First-principles data

1. double perovskite Sm$_{2}$MgIrO$_{6}$: r2SCAN (remark: 4f levels left out) calculated band gap E$_{g}$ 0.29 eV
2. monoclinic La$_{2}$SiO$_{5}$: r2SCAN (remark: without LO-TO splitting) top zone-centre optical mode 962 cm⁻¹
3. rhombohedral CaAl$_{2}$O(BO$_{3}$)$_{2}$ in R-3c, No. 167: r2SCAN specific heat capacity at 300 K 0.806 J g⁻¹ K⁻¹
4. monoclinic CaTiF$_{5}$ in C2/c, No. 15: r2SCAN+U and HSE06 frequency of the most intense IR-active phonon 544 cm⁻¹, band strength A of the most intense IR absorption 790 km/mol, IR intensity summed over all modes 2539 km/mol, ω$_{LO}$,max 709 cm⁻¹
5. monoclinic InSbSe in Pm, No. 6, temperature: 300 K: r2SCAN+rVV10 median v$_{g}$ (heat carriers, lowest-κ direction) 0.76 km s⁻¹, median phonon scattering time for heat-carrying modes in the direction of poorest heat conduction 37 ps
6. triclinic LiBeBO$_{3}$ in P-1, No. 2, temperature: 300 K: r2SCAN median v$_{g}$ (heat carriers, lowest-κ direction) 2.6 km s⁻¹, median phonon scattering time for heat-carrying modes in the direction of poorest heat conduction 13 ps
7. tetragonal SrAu$_{2}$F$_{8}$ in I422, No. 97, hole transport: r2SCAN+SOC (remark: The holes are so heavy that they may hop rather than move in bands, which the calculation assumes) Seebeck coefficient at 900 K and a carrier concentration of 1e+18 cm⁻³ 864 μV/K, Seebeck coefficient at 900 K and a carrier concentration of 1e+19 cm⁻³ 665 μV/K, Seebeck coefficient at 900 K and a carrier concentration of 1e+20 cm⁻³ 467 μV/K, Seebeck coefficient at 900 K and a carrier concentration of 1e+21 cm⁻³ 266 μV/K
8. hexagonal Rb$_{2}$S$_{2}$ in P-62m, No. 189, electrons in the conduction band: HSE06+SOC Seebeck coefficient at 600 K and a carrier concentration of 1e+18 cm⁻³ -551 μV/K, Seebeck coefficient at 600 K and a carrier concentration of 1e+19 cm⁻³ -354 μV/K, Seebeck coefficient at 600 K and a carrier concentration of 1e+20 cm⁻³ -175 μV/K, Seebeck coefficient at 600 K and a carrier concentration of 1e+21 cm⁻³ -80 μV/K
9. cubic LiBaF$_{3}$ in Pm-3m, No. 221: r2SCAN Li-projected ⟨ω$_{ph}$⟩ 399 cm⁻¹, Ba-projected ⟨ω$_{ph}$⟩ 104 cm⁻¹, F-projected ⟨ω$_{ph}$⟩ 241 cm⁻¹
10. monoclinic AgMnO$_{2}$ in C2/m, No. 12: r2SCAN+U maximum phonon wavenumber 674 cm⁻¹, highest long-wavelength LO phonon frequency ω$_{LO}$ 673 cm⁻¹, arithmetic mean of the phonon frequencies 318 cm⁻¹, Debye temperature from the mean phonon frequency 609 K, largest phonon DOS gap 0 cm⁻¹, energy of zero-point lattice vibrations 59.1 meV atom⁻¹
11. tetragonal BaTiO$_{3}$ in P4mm, No. 99, 2p core orbital of titanium, reference: titanium, in space group 194: r2SCAN E$_{B}$ measured from E$_{VBM}$ 455.52 eV, XPS chemical shift 1.72 eV, ΔBE (initial-state contribution) 0.00 eV, final-state part of the XPS binding energy shift 1.72 eV
12. monoclinic BeP$_{2}$ in C2/c, No. 15: r2SCAN thermal expansion contribution to the band gap temperature coefficient at 300 K 0.01 meV/K, band gap shift due to zero-point lattice expansion 9 meV, lattice-expansion term of the band-gap renormalisation at 300 K 10 meV